Computed values

Mg2GaSbN4 [Pmn2_1] | PBEsol (remark: doubtful) | hole mass (harmonic mean over directions): 0.568 m_e
Lu3CuO6 (lutetium copper oxide) [P-1], +3% uniaxial strain along [010], other dimensions held | PBEsol (remark: doubtful) | hole mass (harmonic mean over directions): 1.306 m_e
BeCN2 [I-42d], -0.75% biaxial strain in the (001) plane | r2SCAN | hole mass (harmonic mean over directions): 1.708 m_e | energy relative to the unstrained cell: 0.620 meV/atom | mean in-plane stress, positive in tension: -0.978 GPa
SrTa4O11 (strontium tantalum oxide) [P6_322], +2% uniaxial strain along [1-100] | r2SCAN (remark: doubtful) | hole mass (harmonic mean over directions): 1.626 m_e
C2H6Cl5TaTe [Cmc2_1] | rVV10 | hole mass (harmonic mean over directions): 1.538 m_e
Ba2PbS3 (barium lead sulfide) [P-3m1] | TASK (remark: doubtful) | hole mass (harmonic mean over directions): 1.049 m_e
TlHBr2 [I4/mcm] | GLLB-SC | hole mass (harmonic mean over directions): 0.706 m_e
SrPb2SnTe4 (strontium lead tin telluride) [P4/mmm] | PBEsol | hole mass (harmonic mean over directions): 0.135 m_e
Au2AlBSe4 [I-4] | PBEsol+D3 (remark: doubtful) | hole mass (harmonic mean over directions): 0.181 m_e
Ba2ZrSnO6 (barium zirconium tin oxide) [P4/mmm] | HSE06 (remark: doubtful) | hole mass (harmonic mean over directions): 1.133 m_e
SiH8 [I-4m2], at 1 GPa | vdW-DF (remark: doubtful) | hole mass (harmonic mean over directions): 3.629 m_e
BiN2F5 [Immm] | r2SCAN+D3(BJ) (remark: doubtful) | hole mass (harmonic mean over directions): 7.182 m_e
C2H6Cl5SeTa [Cmc2_1], -1% biaxial strain in the (001) plane | r2SCAN+D3(BJ) | hole mass (harmonic mean over directions): 3.939 m_e | energy relative to the unstrained cell: 0.219 meV/atom | mean in-plane stress, positive in tension: -0.217 GPa
In3GaSe3S [Cm] | v2-sregTM | hole mass (harmonic mean over directions): 0.314 m_e
Li10SiP2Se12 [P4_2mc], +1% uniaxial strain along [100] | r2SCAN+D3(BJ) (remark: doubtful) | hole mass (harmonic mean over directions): 2.222 m_e
Tl2LiAlH6 (thallium lithium aluminum hydride) [Fm-3m] | TASK | hole mass (harmonic mean over directions): 0.463 m_e | median energy of the optical transitions: 6.440 eV
Li-Nb-Rh-Tl compound LiNbRhTl [F-43m] | PBEsol | hole mass (harmonic mean over directions): 0.300 m_e | shear modulus (Hill average): 57.46 GPa | Young's modulus (Hill average): 152.9 GPa | elastic constant C11: 198.2 GPa | elastic constant C12: 126.2 GPa
Pb2GeTe3 [Immm] | PBEsol | hole mass (harmonic mean over directions): 0.327 m_e
K3NbO4 (potassium niobium oxide) [I-42m] | PBEsol (remark: doubtful) | hole mass (harmonic mean over directions): 5.106 m_e
K2LaNb5O15 [P4/mbm], -1.2% biaxial strain in the (001) plane | PBEsol | hole mass (harmonic mean over directions): 2.236 m_e | energy relative to the unstrained cell: 4.279 meV/atom | mean in-plane stress, positive in tension: -4.314 GPa
Li2MgCdSb2 (lithium magnesium cadmium antimonide) [P-4m2] | PBEsol+D3(BJ) | hole mass (harmonic mean over directions): 0.178 m_e
Ag3PS4 [Pmn21], -2.4% uniaxial strain along [010] | r2SCAN | hole mass (harmonic mean over directions): 0.845 m_e | energy relative to the unstrained cell: 0.803 meV/atom | uniaxial stress, positive in tension: -0.504 GPa
CdHgZn2S4 (cadmium mercury zinc sulfide) [Aem2] | PBEsol+D3(BJ) | hole mass (harmonic mean over directions): 0.248 m_e
carbon monoxide [Pnma], at 1 GPa | BEEF-vdW (remark: doubtful) | hole mass (harmonic mean over directions): 5.355 m_e